Calculated properties

AK13 gives K2AlGaS4 (C2, monoclinic) (remark: doubtful) an electron effective mass of 2.38 electron masses.